Computed values

orthorhombic GeSiO4 (space group Cmmm) / PBE+D3(BJ) / volume 8.7 Å³/atom
trigonal Sc3B5N8 (space group P3m1), keeping the Al3B5N8 lattice / r2SCAN+D3(BJ) / mean distance to the nearest neighbour 1.739 Å / mean distance from the Sc site to its first shell of neighbours 2.091 Å
hexagonal WMoO4 (space group P-6m2) / DFT-PBEsol / hole mass (harmonic mean over directions) 0.486 m_e
cubic Li2CuBi (space group Fm-3m), pressurized to 12 GPa / r2SCAN+D3(BJ) / density of states within about 0.2 eV of the Fermi level 0.267 states/eV per atom / mean Fermi velocity 8.163 10⁵ m/s
hexagonal MoCrS4 (space group P-6m2), +2.4% biaxial strain in (0001), no Poisson relaxation / r2SCAN+rVV10 (remark: without LO-TO splitting) / highest zone-center phonon frequency 486 cm-1
tetragonal Fe2CoPd5 (space group P4/mmm), +1.5% biaxial strain in (100), no Poisson relaxation / DFT-PBEsol (remark: doubtful) / energy relative to the unstrained cell 8.250 meV/atom
monoclinic titanium orthosilicate (space group P2), [010] axis strained uniaxially by +0.75% / DFT-PBEsol / volume 15.9 Å³/atom
gallium monoselenide, 2D form, under an in-plane biaxial strain of +2.4% / DFT-PBEsol / energy relative to the unstrained cell 8.640 meV/atom / mean in-plane stress, positive in tension 2.020 N/m